DFT results

formula & case & theory & remark & Ga 1s XPS binding energy shift (initial-state approximation) referenced to the mean of all Ga sites in the defect-free film [eV] & initial-state ΔBE(Ga 1s) vs. the same atom without the defect [eV] \\
\hline
glassy Ga$_{2}$O$_{3}$ & Ga atom (bonded to 4 O; 3.56 Å from the defect) at an O vacancy holding two H (charge +2; as one H on metal and a hydroxyl; the missing O was bonded to 3 Ga; nearest metals Ga at 1.8 Å, Ga at 1.9 Å, Ga at 2.3 Å, Ga at 3.0 Å and Ga at 3.7 Å) & r2SCAN & not checked against measurements; a learned potential made the glass; without the cell's charged background, about 0.2 eV higher per unit of positive charge; with the core hole its sign may differ & -0.06 & 0.08 \\